Within PET-OMat-S (machine-learned potential), Al5N2As3 (R3m, No. 160) is found to have a bulk modulus B of 86 GPa.
MnFe2Si3 (Cmmm) was studied in PBEsol, where its bulk modulus B equals 189 GPa.
Within PET-OMat-S (machine-learned potential), Mg2N2S (C2/m, No. 12) is found to have a bulk modulus B of 85 GPa.
HfTaAl (P6_3/mmc, No. 194) was studied in BEEF-vdW, where its bulk modulus B equals 146 GPa.
Within SevenNet-l3i5 (machine-learned potential), AsNO (I212121) (on the lattice of PNO) is found to have a bulk modulus B of 75 GPa.
MgRh2CoC (P4/mmm) was studied in PBEsol, where its bulk modulus B equals 212 GPa.
RuCo2NiAl4 (P4/mmm, No. 123) was studied in SevenNet-0 (machine-learned potential), where its bulk modulus B equals 190 GPa.
Hf3GaC (Pm-3m, No. 221) was studied in LDA, where its bulk modulus B equals 169 GPa.
Within r2SCAN+D3(BJ), 1T-hafnium diselenide is found to have a bulk modulus B of 35 GPa.
Within PBEsol, HfFe5 (F-43m, No. 216) is found to have a bulk modulus B of 189 GPa.
CsCl-type InLa was studied in r2SCAN, where its bulk modulus B equals 52 GPa.
Cd2Zn2Hg2S3Se3 (P1) (P1 order with 75% unlike pairs) was studied in MACE-MPA-0 (machine-learned potential), where its bulk modulus B equals 48 GPa.
Sc6FeAg2 (Amm2, No. 38) was studied in MACE-MPA-0 (machine-learned potential) (remark: doubtful), where its bulk modulus B equals 61 GPa.
MgTiCdGa (Pmmm, No. 47) (keeping the MgTiZnGa lattice) was studied in r2SCAN, where its bulk modulus B equals 134 GPa.
Within HSEsol, Co2MgSi (Fm-3m, No. 225) is found to have a bulk modulus B of 204 GPa.
Within r2SCAN, CaTa2O6 (calcium metatantalate) (P4/mmm, No. 123) (keeping the SrTa2O6 lattice) is found to have a bulk modulus B of 200 GPa.
Within PET-OMat-S (machine-learned potential), HfZr3P4 (P3m1, No. 156) is found to have a bulk modulus B of 137 GPa.
Within MACE-MPA-0 (machine-learned potential), NbPd (P2/m, No. 10) is found to have a bulk modulus B of 181 GPa.
Within PBEsol, CaCdSn (P6_3/mmc, No. 194) is found to have a bulk modulus B of 44 GPa.
Li2Tl2SiS6 (Cc, No. 9) was studied in PBEsol, where its bulk modulus B equals 26 GPa.
InAsS2 (R-3m, No. 166) was studied in MACE-MPA-0 (machine-learned potential), where its bulk modulus B equals 65 GPa.
Within PET-OMAD-S (machine-learned potential), RuCuZn2 (Fm-3m) is found to have a bulk modulus B of 167 GPa.
Within PBEsol, Hf2FePdP2 (P-4m2) is found to have a bulk modulus B of 173 GPa.
Within PBEsol, CuAu-type copper gallium sulfide is found to have a bulk modulus B of 89 GPa. Experimentally, CuGaS2 (gallite, I-42d) has a bulk modulus of 96 GPa (isothermal, static compression).